Simulation summary

Calculations on the metathesis reaction TaH(CH₃)₂Cl₂ + AlH₃ → TaH₂(CH₃)Cl₂ + AlH₂(CH₃) in the gas phase with CCSD(T)//ωB97X-D3(BJ) (remark: not checked against measurements) yield a reaction enthalpy at 298 K of 7.4 kJ/mol.
With PBE0-D3(BJ)//ωB97X-D3(BJ), we obtain for the gas-phase abstraction Ta(CH3O)5 + O → Ta(CH3O)4(HCHO) + OH (remark: the same calculation in ωB97M-V missed its lab check on transition metals' reaction enthalpies) a reaction enthalpy at 298 K of -47.4 kJ/mol.
Calculations on the metathesis reaction SiH₂(OCH₃)₂ + BH₃ → SiH₃OCH₃ + BH₂OCH₃ in the gas phase with CCSD(T)//ωB97X-D3(BJ) (remark: not checked against measurements) yield a reaction enthalpy at 298 K of -39.4 kJ/mol.
Calculations on the gas-phase reaction Al(CH₃)₂I + HI → Al(CH₃)I₂ + CH₄ with PW6B95-D3(BJ)//ωB97X-D3(BJ) yield a reaction enthalpy at 298 K of -149.2 kJ/mol.
Calculations on the gas-phase protolysis HfI4 + CH3SH → Hf(CH3S)I3 + HI with r2SCAN-D4//ωB97X-D3(BJ) (remark: the same calculation in ωB97M-V missed its lab check on transition metals' reaction enthalpies) yield a reaction enthalpy at 298 K of 45.2 kJ/mol.
With ωB97M-V//ωB97X-D3(BJ), we obtain for the gas-phase ligand exchange AlH2Cl + BH3 → AlH3 + BH2Cl (remark: not checked against measurements) a reaction enthalpy at 298 K of 64.2 kJ/mol, a Gibbs energy of reaction at 100 °C and 1 bar of 64.1 kJ/mol, a Gibbs energy of reaction at 200 °C and 1 bar of 64.2 kJ/mol, a Gibbs energy of reaction at 300 °C and 1 bar of 64.3 kJ/mol and a Gibbs energy of reaction at 400 °C and 1 bar of 64.3 kJ/mol.
Calculations on the oxidative addition PtCl₂(CO)(g) + GeH₄(g) → PtH(GeH₃)Cl₂(CO)(g) with ωB97M-V//ωB97X-D3(BJ) (remark: this method missed its lab check on transition metals' reaction enthalpies; a species has a lower, rearranged form; the bond is only partly broken in the product) yield a reaction enthalpy at 298 K of -121.6 kJ/mol, a Gibbs energy of reaction at 100 °C and 1 bar of -68.6 kJ/mol, a Gibbs energy of reaction at 200 °C and 1 bar of -54.2 kJ/mol, a Gibbs energy of reaction at 300 °C and 1 bar of -39.9 kJ/mol and a Gibbs energy of reaction at 400 °C and 1 bar of -25.7 kJ/mol.
Calculations on the gas-phase abstraction Rh(MeCp)(chd) + Br → Rh(cyclo[C(CH2)CHCHCHCH])(chd) + HBr (chd: 1,3-cyclohexadiene) with r2SCAN-D4//ωB97X-D3(BJ) (remark: the same calculation in ωB97M-V missed its lab check on transition metals' reaction enthalpies) yield a reaction enthalpy at 298 K of -5.2 kJ/mol.
With PBE0-D3(BJ)//ωB97X-D3(BJ), we obtain for the metathesis reaction RhF₆ + In(CH₃)₃ → Rh(CH₃)F₅ + In(CH₃)₂F in the gas phase (remark: not checked against measurements; a species has a lower, rearranged form; a species is a high-lying quartet, not what would really form) a reaction enthalpy at 298 K of -182.4 kJ/mol.
With PW6B95-D3(BJ)//ωB97X-D3(BJ), we obtain for the metathesis reaction RhCl(CO)₂ + Ga(CH₃)₃ → Rh(CH₃)(CO)₂ + Ga(CH₃)₂Cl in the gas phase (remark: not checked against measurements) a reaction enthalpy at 298 K of -12.1 kJ/mol.
Calculations on the gas-phase ligand exchange MoHCl4 + BH3 → MoH2Cl3 + BH2Cl with PW6B95-D3(BJ)//ωB97X-D3(BJ) (remark: not checked against measurements) yield a reaction enthalpy at 298 K of -47.3 kJ/mol.
With PBE0-D3(BJ)//ωB97X-D3(BJ), we obtain for the gas-phase insertion Al(CH3)3 + SiHCl → Al(SiHClCH3)(CH3)2 (remark: an atom bridges the metal and another atom in the product) a reaction enthalpy at 298 K of -208.3 kJ/mol.